Compound	System	Method	Remark	Result
amorphous SiO2 with 4.1 OH per nm²	reaction [C8H17O3P]H* + HfCl4 → [C8H17O3P]HfCl3* + HCl at a full inhibitor layer of octylphosphonic acid (bound by OctPO3H2 + OH* → PC8H18O3* + H2O; 4.1 per nm²), 1.45 nm² cell, gas at 10 Pa	transition-state theory on ωB97M-V//r2SCAN+rVV10	not checked against measurements; a higher saddle may lie on the way; from a constrained structure, not a true saddle; one patch of a glass that a learned potential made; the slab has a lower form; the top may be a constrained point on the way into the layer; with estimated vibrations	Arrhenius activation energy for reaction from the adsorbed state (250 °C) 0.42 eV; decadic logarithm of the rate coefficient in s⁻¹ for reaction out of the adsorbed state at 250 °C 8.0; log10 of the reaction probability at 250 °C -4.3
Cu$_2$O(100) with a bridging OH density of 5.6 nm⁻², as a model of the native oxide on Cu	reaction C2H5O* + H2O → EtOH + OH* at a full inhibitor layer of ethanol (bound by EtOH + OH* → C2H5O* + H2O; 5.6 per nm²), 1.43 nm² slab cell, gas phase at 10 Pa	transition-state theory on rev-vdW-DF2//r2SCAN+rVV10	r2SCAN+rVV10 missed its lab check on layers' densities and losses	common logarithm of the net per-site reaction rate in s⁻¹ at 150 °C, competition from other reactions ignored -8.1; common logarithm of the net per-site reaction rate in s⁻¹ at 250 °C, competition from other reactions ignored -6.4; common logarithm of the net per-site reaction rate in s⁻¹ at 350 °C, competition from other reactions ignored -5.2; common logarithm of the net per-site reaction rate in s⁻¹ at 450 °C, competition from other reactions ignored -4.3
amorphous MoO3 with 4.1 OH per nm² (a model of molybdenum's native oxide)	tricarbonyl(trimethylenemethane)ruthenium adsorbed on a full inhibitor layer of aniline (bound by aniline + OH* → C6H6N* + H2O; 2.7 per nm²), 1.46 nm² cell	optB88-vdW//r2SCAN+rVV10	not checked against measurements; one patch of a glass that a learned potential made	molecular adsorption energy, E(surface + molecule) − E(surface) − E(molecule) -1.03 eV
hydroxylated monoclinic ZrO2(-111), with 4.5 bridging OH per nm², carrying the product of Ru(C6H6)(chd) → Ru(C6H6)* + chd	H2 adsorbed, 1.33 nm² cell	r2SCAN+rVV10	-	minimum H(molecule)–Zr(surface) distance 2.57 Å; Q$_{Bader}$(adsorbate) 0.00 e